{"formula": "yttrium zirconium nitride YZr2N3", "sg": "No. 139", "case": "interstitial zinc (Zn(i))", "xc": "DFT-r2SCAN", "remark": "with one N atom pushed out of its site, with the framework broken", "E_bind (single Zn interstitial) [eV]": -6.66}
{"formula": "Mg2IrAl intermetallic", "sg": "No. 194", "case": "(0001) surface plane", "xc": "the study of adsorption in BEEF-vdW (on RPBE's structures)", "standard deviation of the carbon adsorption energy over the BEEF-vdW ensemble [eV]": 0.21, "BEEF-vdW ensemble standard deviation of the CH3 adsorption energy [eV]": 0.20, "standard deviation of E_ads(C) − E_ads(CH3) over the BEEF-vdW ensemble [eV]": 0.34}